Computed values

Calculations on SiClN(CH₃)₂(ads) → N(CH₃)₂(ads) + SiCl(ads) on Si-terminated t-WSi₂(112) with RPBE//rev-vdW-DF2 yield a forward activation barrier from the adsorbed reactant of 0.05 eV.
Calculations on one impact of a neutral 15 eV Ar atom on clean Mo(110) surface (normally incident on a substrate at 0 K, aimed 0.1 Å off the outermost molybdenum atom, along a line 0.10 Å from top-layer molybdenum and 1.47 Å from molybdenum 2.1 Å beneath the top, depths from the outermost substrate atom, negative on the vacuum side) with r2SCAN molecular dynamics (remark: one trajectory, not a mean) yield a projectile depth d(t = 69.6 fs) of -2.78 Å and a projectile depth d(t = 83.6 fs) of -3.42 Å.
With RPBE on r2SCAN+rVV10 geometries, we obtain for isolated Fe atom on defective free-standing ML GaS (one V_S, upper face) (remark: not checked against measurements; a trap on the path costs more to leave; from below, a trap on the path costs more to leave; leaving the opening costs more) an E_a for penetration of the sheet from above, from the landing site of 1.44 eV and a bottom-to-top penetration barrier (E_b) from the as-landed adsorbed state of 0.55 eV.
Calculations on trisilylamine adsorbed on bare CoSi2(111), ending in a Si-Co-Si trilayer (undissociated, 0.91 molecules/nm²) with vdW-DF2 (remark: not checked against measurements; at best metastable, as a reacted form is lower in r2SCAN+rVV10) yield an adsorption energy, defined as E(adsorbate/surface) − E(surface) − E(free adsorbate) of -0.48 eV.
With rev-vdW-DF2, we obtain for vanadium chloride (VCl₂) (space group C2/m, No. 12) (remark: not checked against measurements; open d shells are described poorly without a U) a Gibbs energy of formation, harmonic approximation, 200 °C, Cl₂ pressure 1 bar, from solid V of -1.054 eV/atom, a Gibbs energy of formation, harmonic approximation, 300 °C, Cl₂ pressure 1 bar, from solid V of -1.000 eV/atom and a Gibbs energy of formation, harmonic approximation, 400 °C, Cl₂ pressure 1 bar, from solid V of -0.946 eV/atom.
With rev-vdW-DF2, we obtain for CCHCHCCHCHC* → CCHCHCCHCC* + H* on Rh(211) (remark: this method missed its lab check) a forward activation barrier from the adsorbed reactant of 1.23 eV.
Calculations on a C atom (in C4H12N2Si; bonded to 3 H and N; one of 4 alike) of reacted SiH2(NMe2)2 (split into C4H12N2Si (on Al and Ru) and 2 × H (on Ru)) on clean RuAl(110) (1.00 nm⁻² coverage) with r2SCAN on r2SCAN+rVV10 geometries (remark: other products may be lower) yield an atoms-in-molecules (AIM) charge on C in the ground state of 0.35 e and an initial-state C 1s CLS range over like atoms (max − min) of 0.34 eV.
With PBE0-D3(BJ)/SMD//B3LYP-D4 with no outer waters, we obtain for the aqueous conversion of [TiO(H3PO4)(H2O)4]²⁺ (distorted octahedral, singlet, ligand bound by 1 phosphoryl O, protonated at phosphoryl O ×3) to [TiO(H3PO4)(H2O)5]²⁺ (pentagonal bipyramidal, singlet, ligand bound by 1 phosphoryl O, protonated at phosphoryl O ×3) (balanced by liquid water; ligand, in any protonation state: phosphate) (remark: not checked against measurements) a standard Gibbs energy difference (products − reactants) at 25 °C of 30.1 kJ mol⁻¹.